Simulation summary

RPBE predicts that He$_\text{i}$ in nickel (most stable configuration on the diffusion path) has a local magnetic moment on the solute atom of 0.0 μ_B and a difference in total spin moment between the defective and perfect supercells, M(defect) − M(perfect) of -0.5 μ_B. RPBE gives the Cr$_\text{Nb}$–V$_\text{Nb}$ pair in columbium (most stable configuration on the diffusion path) a local magnetic moment on the solute atom of 0.0 μ_B and a difference in total spin moment between the defective and perfect supercells, M(defect) − M(perfect) of 0.0 μ_B.